{"formula": "RuTeSe", "sg": "Pbca, orthorhombic", "xc": "DFT-r2SCAN", "formation enthalpy [eV/atom]": -0.42}
{"formula": "LaBiMg6O9", "sg": "P-1", "xc": "DFT-r2SCAN", "formation enthalpy [eV/atom]": -2.77}
{"formula": "CsKC4Bi3Se", "sg": "Pm, monoclinic", "xc": "r2SCAN+rVV10", "formation enthalpy [eV/atom]": -0.25}
{"formula": "3R-copper gallium oxide", "xc": "DFT-HSE06", "formation enthalpy [eV/atom]": -1.43}